Computed values

crystal & symmetry & theory & remark & effective mass of electrons [m_e] \\
\hline
rhombohedral YInSe$_2$ & R3m & LDA & - & 0.43 \\
monoclinic CdZn$_4$S$_4$Te & C2 & r2SCAN & - & 0.17 \\
monoclinic Na$_2$LaSbTe$_2$S$_2$ & P2/m & LDA & - & 0.20 \\
Cs2SiH2F4 & C2/m & PBEsol & - & 0.80 \\
Al4InAs2Sb3 & Cm & vdW-DF2 & - & 0.06 \\
triclinic B$_4$Te$_3$SeS$_4$ & P1 & HSE06+D3 & doubtful & 0.48 \\
monoclinic Mg$_4$ZnS$_4$Te & Cm & HLE17 & - & 0.29 \\
YAlN2 & Pna21 & mBEEF & - & 0.86 \\